Crystal & Case & Functional & Remark & Ga 2p binding energy relative to the average for gallium in the defect-free film [eV] \\
\hline
amorphous Ga-Zn-O with Ga:Zn = 5:1 & Ga atom (neighbours O at 1.80, 1.86 and 1.91 Å; H at 1.66 Å; nearest metal Ga at 2.95 Å; 1.6 Å from the defect) at an O vacancy holding one H (charge +1; as H on metal; the missing O was bonded to 3 Ga; nearest metals Ga at 1.6 Å, Ga at 1.9 Å, Ga at 3.0 Å, Ga at 3.2 Å and Ga at 3.6 Å) & HSE06 ΔSCF on r2SCAN geometries & not checked against measurements; a learned potential made the glass; includes a lasting rearrangement of the glass; without the cell's charged background, about 0.2 eV higher per unit of positive charge & 0.59 \\